## W4MoS6Te4 (Cm), sheet, 2 layers
rVV10 results
calculated band gap: 0.75 eV

## Hf2Nb2CN2(010) (Imm2), film thickness 4.5 Å
GGA-PBEsol results
surface energy: 1.95 J/m²